Crystal  Space group  System  Functional  Result
CdKCl2Br  P4/mmm  -  DFT (r2SCAN)  calculated minimum direct energy gap 2.753 eV
Co7Mn  Fm-3m  +1% biaxial strain in the (110) plane  OFR2  total magnetic moment per atom 1.82 Bohr magnetons per atom
BiSb3S3  R-3m  +1% biaxial strain in the (0001) plane  r2SCAN+D3(BJ)  a 4.103 angstrom; cell parameter along the c axis 78.04 angstrom; density 5.872 g cm⁻³; average nearest-neighbor distance ⟨d_NN⟩ 2.788 angstrom; smallest first-neighbour distance of sulfur 2.720 angstrom; maximum first-shell bond length around sulfur 2.998 angstrom
SnPtS4  Imma  -  PET-OMat-S (machine-learned potential)  G_H 28.77 GPa; Hill Young's modulus E_H 70.84 GPa; Poisson's ratio (Hill) 0.231; aggregate compressional wave velocity V_P 3.929 km/s; v_t (polycrystal) 2.324 km/s; θ_D from elastic constants 269.7 K
NiSi2  Fm-3m  +1.5% biaxial strain in the (001) plane  WC  minimum optical phonon frequency ω_min at the Γ point (imaginary modes negative) 302.3 cm⁻¹
Ba4Bi2Se  I4/mmm  -  hybrid DFT (HSE06)  calculated energy gap 0.72 eV
Ag4CuAl3  P2/m  -  HSE03  density of states N(E) averaged over approximately E_F ± 0.2 eV 0.229 states/eV per atom
WV2N3  P3  +2% biaxial strain in the (0001) plane  DFT-PBEsol  calculated energy gap 0.00 eV
NbAlHfN3  P3m1  -  PET-OMat-S (machine-learned potential)  elastic constant C44 153.4 GPa; Poisson's ratio (Hill) 0.277; aggregate compressional wave velocity V_P 6.874 km/s; v_t (polycrystal) 3.818 km/s; θ_D from elastic constants 577.9 K
YPS  Pnma  -  DFT-PBEsol  ΔE_f -1.68 eV/atom
Al7InAs7P  Cm  -  GFN1-xTB (tight binding)  average volume per atom 22.1 Å³ per atom
AgPt6Zr  P4/mmm  -  hybrid DFT (HSE06)  density of states N(E) averaged over approximately E_F ± 0.2 eV 0.620 states/eV per atom
MoTiNb2  P4/mmm  -  DFT-PBEsol  minimum optical phonon frequency ω_min at the Γ point (imaginary modes negative) 104.4 cm⁻¹
hafnium triselenide  P21/m  -  HSE06+D3  calculated minimum direct energy gap 1.373 eV
Au5Mo  Cmmm  on the lattice of MoRh5  PBEsol+DMFT  calculated energy gap 0.00 eV
C2H18CdN2O12S2  P-1  -  HSE06+D3  calculated energy gap 6.72 eV